Simulation summary

HSE06 run on CuSCN (space group P63mc), (21-30) surface, ending in CuSCN over CuSCN, from the bulk band edges finished: electron affinity (EA) = 2.60 eV
HSE06 run on wurtzite BeO, B substituting for Be (BBe) finished: metastable (+/0) CTL above the VBM = 8.10 eV, metastable (+/0) CTL below the CBM = 1.48 eV, metastable (0/-) CTL above the VBM = 6.73 eV, metastable (0/-) CTL below the CBM = 2.84 eV, metastable (-/2-) CTL above the VBM = 8.83 eV, metastable (-/2-) CTL below the CBM = 0.75 eV
r2SCAN with HSE06 band edges run on B-type Y2O3, C substituting for O (CO), site 2a at 0 0 0 finished: 300 K emission peak width (FWHM) for capture of a VBM hole by the -1 charge state = 0.58 eV
DD-RSH-CAM run on columbite-type MgNb2O6, antisite Nb on the Mg sublattice (NbMg) finished: 0–0 transition energy for hole capture starting from charge state +2 = 4.02 eV, lattice relaxation energy for hole capture by the +2 charge state = 0.97 eV, mean phonon energy E_ph for capture of a hole by the +2 charge state = 94 meV, lower-bound Huang-Rhys factor for capture of a hole by the defect with charge +2 = 10.4, classical activation energy for non-radiative capture of a hole by the defect with charge +2 = 2.39 eV, PL peak position for radiative hole capture by the +2 charge state = 3.05 eV